Simulation summary

Task: estimate the DFT-HSE06 result for cubic Si(110) [Ia-3, no. 206] (9.3 Å film, hydrogen-capped).
Answer: electron affinity χ 3.72 eV

Q: What does DFT-PBEsol give for a (11-20) thin film of ZnSiAsSb (about 8 Å thick (on the ordered crystal's own axes))?
A: The electron affinity χ is 4.59 eV.

Task: estimate the rSCAN result for a freestanding sheet of ZnIn2S4 (remark: doubtful).
Answer: electron affinity χ 6.60 eV

Q: What does DFT-PBEsol give for the (100) surface of In5PAs4 [I-4] (19.1 Å film)?
A: The electron affinity χ is 3.86 eV.